First-principles data

Formula; Symmetry; Case; Functional; Remark; Result
monoclinic ZrO2; P21/c; La on Zr's site next to Nb on Zr's site, charge -1, spin 1/2, about C1 symmetry, nucleus: Nb with 7 O at 1.98 to 2.29 Å, part of the defect and with the most spin; DD-PBE0 on HSE06 geometries; -; atomic spin population (Voronoi partitioning) 0.741 electrons
o-HfO2; Pca2_1; H–Ti defect pair (H_i–Ti_Hf), charge -2, spin 1/2, about C1 symmetry, nucleus: Hf with 7 O at 2.05 to 2.29 Å, 3.39 Å from the atom with the most spin; HSE06; the electron may be partly the host's own; "atomic spin population (Voronoi partitioning) 0.002 electrons; d-projected spin magnetization within the atom's PAW sphere 0.002 electrons"
ordered Hf0.5Zr0.5O2; Pc; W–N defect pair (W_Hf–N_O), polar orthorhombic phase, Hf and Zr in alternate (001) planes, charge -1, spin 1, on the O site with 2 Hf and 2 Zr at a mean 2.19 Å, about C1 symmetry, nucleus: Hf with 7 O at 2.05 to 2.27 Å, 3.53 Å from the atom with the most spin; DD-PBE0 on HSE06 geometries; -; atomic spin population (Voronoi partitioning) 0.004 electrons
4H-SiC; -; pair made of a vanadium-on-Si substitution and a P-on-C substitution, 4H polytype, charge 0, spin 1, on the quasi-cubic site of C and the quasi-cubic site of Si, about C3v symmetry, nucleus: P with 3 Si at 2.15 to 2.16 Å and 1 V at 2.28 Å, part of the defect, 2.28 Å from the atom with the most spin; DD-PBE0 on HSE06 geometries; -; atomic spin population (Voronoi partitioning) 0.027 electrons